Within PET-OMAD-S (machine-learned potential), orthorhombic Au2AgSn in Cmcm (remark: without LO-TO splitting) is found to have a highest phonon wavenumber at q = 0 (without LO–TO splitting) of 155 cm-1.
A neutral C interstitial in BaB6 in R-3m (under +3% of biaxial strain in the (111) plane, 28-atom cell) was studied in GGA-PBE, where its calculated HOMO-LUMO energy gap ΔEHL equals 0.000 eV.
The (100) surface plane of CaBe2Ge2-type ThNi2P2 (4.1 Å film) was studied in r²SCAN, where its workfunction equals 4.01 eV.
Within GGA-PBE, a neutral Sb-on-Al antisite (site 1 of 3) in In2Al3SbAs4 in P1 (30-atom cell) (remark: doubtful) is found to have a calculated HOMO-LUMO energy gap ΔEHL of 0.273 eV.